Formula  Space group  Case  Method  Remark  Relative energy per 14-atom cell (above its nonmagnetic state) [eV]
niobium monoarsenide  I41md  unsupported nanowire of diameter 0.8 nm with its axis along [110], made, wire stoichiometry Nb7As7, 14-atom 1D unit cell, alternative spin state, summed moment 0.11 μB/cell, max. local moment 0.09 μB  r2SCAN  partly reconstructed from the ideal cut  0.00